Computed values

LiAsO2 [Iba2] | r²SCAN | density 3.28 g/cm³ | cohesive energy 4.25 eV/atom
CsAlSbI7 [P3m1] | r2SCAN+rVV10 | density 4.40 g/cm³ | energy above competing phases 64 meV/atom | cohesive energy 2.54 eV/atom
SbF3 [C2] | r2SCAN+rVV10 | density 4.47 g/cm³ | energy above competing phases 38 meV/atom | cohesive energy 3.84 eV/atom [observed: SbF3 (Ama2): density = 4.38 g/cm³ (288 to 298 K), cohesive energy = 3.66 eV per atom (heats of formation)]
Ga3PTe3 [C2221] | r²SCAN | density 5.30 g/cm³ | energy above competing phases 27 meV/atom | cohesive energy 3.08 eV/atom